Calculated properties

## TiCuAu [P6/mmm]
r2SCAN results
V/N: 15.3 A^3/atom

## Fe2BC [P-6m2], on the lattice of Ru2BC
r2SCAN results
DOS near EF (about ±0.4 eV): 0.584 states/eV per atom
spin polarisation in the vicinity of the Fermi level: -39.54 %
maximum local spin moment: 2.442 Bohr magnetons

## Ga₅Mn₂Sc [I4/mmm, tetragonal], ferromagnetic (100) sheets with alternating magnetization
PBEsol results
V/N: 14.9 A^3/atom

## BiCdKBr₆ [P312, trigonal]
DD-RSH-CAM results
calculated band gap Eg: 5.41 eV

## AlCo₆Mg₅ [Immm, orthorhombic]
HSE06 results
remark: doubtful: the cell isn't fully relaxed
V/N: 15.6 A^3/atom

## NaCdI3 [R-3], +2% biaxial strain in the (0001) plane
GLLB-SC results
orientationally averaged effective hole mass (harmonic average): 1.634 m₀

## CdPb3SSe3 [Immm], Imm2 order with 42% unlike pairs
r2SCAN results
orientationally averaged effective hole mass (harmonic average): 0.120 m₀
median photon energy of the optical transitions: 3.156 eV
relative energy E_rel (reference: Amm2 ordering): 1.688 meV/atom

## AgC4P3 [Ima2]
r2SCAN+D3(BJ) results
ΔHf: 0.90 eV per atom

## Fe₄VTi₃ [P4/mmm, tetragonal]
MACE-MPA-0 (machine-learned potential) results
remark: without LO-TO splitting
highest-frequency Γ mode without LO–TO splitting: 344 cm^-1

## ordered Al₀.₂₅In₀.₁₂₅Ga₀.₆₂₅As₀.₈₇₅Sb₀.₁₂₅ [Pm, monoclinic], +0.5% strain applied along the [001] axis
PBEsol results
V/N: 24.4 A^3/atom

## ordered SrSe₀.₂₅Te₀.₇₅ [Cmmm, orthorhombic], -2.4% strain applied along the [100] axis
PET-MAD-S 1.6 (machine-learned potential) results
V/N: 35.3 A^3/atom

## Ta₂O₅ [Pmmn, orthorhombic], -0.5% strain applied along the [100] axis
r2SCAN results
calculated band gap Eg: 2.68 eV
expt.: unstrained Ta2O5 (phase not stated): band gap = 3.9 eV

## Mn2CoS2O4 [Cm], -1.6% uniaxial strain along [010]
LDA results
magnetization M: 0.58 μ_B/atom

## ReTa₂S₂Se₄ [P3m1, trigonal]
LDA results
reflectivity at 589 nm: 29.71 %
RI at 589 nm: 3.297
extinction coefficient κ (λ = 589 nm): 0.546
RI at 193 nm: 2.108
extinction coefficient κ (λ = 193 nm): 2.190

## Ir3TiAl4 [P2/m]
r2SCAN results
crystallographic density Dx: 10.77 g cm⁻³
⟨dNN⟩: 2.594 Å
a: 4.259 Å
length of lattice vector b: 2.981 Å
c: 8.897 Å
β (conventional cell): 90.01 °

## Hf2NiCu3AlGa [P3m1]
PBEsol results
calculated band gap Eg: 0.00 eV

## SnMnNa₂Se₄ [I-4, tetragonal], -1.2% strain applied along the [001] axis
r2SCAN results
maximum local spin moment: 4.300 Bohr magnetons

## V2TiZr2N5 [R3m]
PBEsol results
ΔHf: -1.59 eV per atom

## Rh₂MnY [Pmmm, orthorhombic]
PET-OMat-S (machine-learned potential) results
V/N: 17.0 A^3/atom

## GaScO₃ [C2/c, monoclinic]
r2SCAN results
electron band mass: 0.50 m₀

## SiMnSe₄ [C2/m, monoclinic], constrained to the TiMnSe₄ lattice
rVV10 results
DOS near EF (about ±0.2 eV): 0.241 states/eV per atom
spin polarisation in the vicinity of the Fermi level: -0.94 %
polycrystalline shear modulus in the Voigt-Reuss-Hill approximation: 15.08 GPa
Hill Young's modulus EH: 39.19 GPa
maximum local spin moment: 2.864 Bohr magnetons
Hill-averaged Poisson ratio: 0.299

## PdCu₃Ca₂Ge₂P₂ [C2, monoclinic]
r2SCAN results
V/N: 16.7 A^3/atom

## NiMnSeS [Pmm2, orthorhombic], +2% strain applied along the [010] axis
PBEsol+DMFT results
max. long-lived d moment (PM state): 1.570 Bohr magnetons
highest instantaneous on-site magnetic moment of the d electrons: 2.558 Bohr magnetons
quasiparticle mass renormalization: 2.335

## Fe₂V₃Nb₃ [Fmmm, orthorhombic], Fmmm ordered phase, 75% dissimilar pairs
PBEsol results
ΔHf: 0.00 eV per atom